Computed values

Compound & Space group & Theory & Result \\
\hline
C16H38Cl2CuN6O8 & P-1 & r2SCAN+rVV10 & mean Bader charge on nitrogen atoms -1.11 e; mean Bader charge on hydrogen atoms 0.07 e; mean Bader charge on copper atoms 1.04 e; mean Bader charge on carbon atoms 0.29 e; mean Bader charge on oxygen atoms -1.06 e; mean Bader charge on chlorine atoms 3.32 e \\
Ac2MgMnS6 & P21/c & r2SCAN & mean Bader charge on magnesium atoms 1.70 e; mean Bader charge on manganese atoms 1.39 e; mean Bader charge on actinium atoms 2.12 e; mean Bader charge on sulfur atoms -1.22 e \\
PdCu₅Ge₂ & No. 55 & r2SCAN & mean Bader charge on palladium atoms -0.43 e; mean Bader charge on copper atoms 0.08 e; mean Bader charge on germanium atoms 0.01 e \\
Co3Ru & P-6m2 & r2SCAN & mean Bader charge on cobalt atoms 0.06 e; mean Bader charge on ruthenium atoms -0.17 e \\
Y₂CoGe₃ & No. 25 & r2SCAN & mean Bader charge on yttrium atoms 1.69 e; mean Bader charge on cobalt atoms -0.69 e; mean Bader charge on germanium atoms -0.90 e \\
K3AcNp2Se6 & C2/m & r2SCAN+rVV10 & mean Bader charge on potassium atoms 0.80 e; mean Bader charge on actinium atoms 1.98 e; mean Bader charge on neptunium atoms 1.81 e; mean Bader charge on selenium atoms -1.33 e \\
indium(II) sulfide & No. 160 & r2SCAN & mean Bader charge on indium atoms 1.04 e; mean Bader charge on sulfur atoms -1.04 e \\
NaLiPbF₆ & No. 163 & r2SCAN & mean Bader charge on sodium atoms 0.92 e; mean Bader charge on lithium atoms 0.92 e; mean Bader charge on lead atoms 2.49 e; mean Bader charge on fluorine atoms -0.72 e \\
TlGa₂Cl₈ & No. 12 & r2SCAN+rVV10 & mean Bader charge on thallium atoms 1.06 e; mean Bader charge on gallium atoms 1.64 e; mean Bader charge on chlorine atoms -0.54 e \\
potassium metaaluminate & No. 227 & r2SCAN & mean Bader charge on potassium atoms 0.87 e; mean Bader charge on aluminum atoms 2.57 e; mean Bader charge on oxygen atoms -1.72 e \\
Ag₂NiPdF₆ & No. 2 & r2SCAN+U & mean Bader charge on silver atoms 0.79 e; mean Bader charge on nickel atoms 1.50 e; mean Bader charge on palladium atoms 1.12 e; mean Bader charge on fluorine atoms -0.70 e \\
sodium tetrachloroberyllate & No. 62 & r2SCAN & mean Bader charge on sodium atoms 0.89 e; mean Bader charge on beryllium atoms 1.73 e; mean Bader charge on chlorine atoms -0.88 e \\
TlPuVCl₆ & No. 163 & r2SCAN+U & mean Bader charge on thallium atoms 0.81 e; mean Bader charge on plutonium atoms 2.07 e; mean Bader charge on vanadium atoms 1.46 e; mean Bader charge on chlorine atoms -0.72 e \\
Ca₄CrN₄ & No. 2 & r2SCAN & mean Bader charge on calcium atoms 1.41 e; mean Bader charge on chromium atoms 1.57 e; mean Bader charge on nitrogen atoms -1.80 e \\
Mn(SO₄)F & No. 2 & r2SCAN+U & mean Bader charge on manganese atoms 2.01 e; mean Bader charge on sulfur atoms 4.12 e; mean Bader charge on oxygen atoms -1.36 e; mean Bader charge on fluorine atoms -0.70 e \\
Tm₂Re₃Si₅ & No. 128 & r2SCAN & mean Bader charge on thulium atoms 1.63 e; mean Bader charge on rhenium atoms -0.86 e; mean Bader charge on silicon atoms -0.14 e \\